Calculated properties

Calculations on V_O + F near the interface of a-Al2O3 on a-SiO2 (1.2 Å into the a-Al2O3 from interface 2) with r2SCAN (remark: one site in one model; not checked against measurements) yield a binding energy of F relative to interstitial F at 4.7 Å into the amorphous SiO2, positive for bound, E_F at the a-Al2O3 CBM of -1.00 eV.